{"compound": "AgPSr", "space_group": "P6₃/mmc", "system": "(112̄0) facet, 8.7 Å film", "method": "LDA", "remark": "doubtful: it includes the strain energy of another functional's geometry", "surface formation energy [J/m^2]": 1.14}
{"compound": "Ti4AgZn", "space_group": "P4/mmm", "system": "(110) surface, 8.3 Å film", "method": "r²SCAN", "density of states within about 0.2 eV of the Fermi energy [states/eV per atom]": 1.415}